First-principles data

Formula & Space group & Method & Remark & CBM effective mass [m0] \\
\hline
Sn3S2Se4 & P3m1, #156 & rVV10 & doubtful & 0.29 \\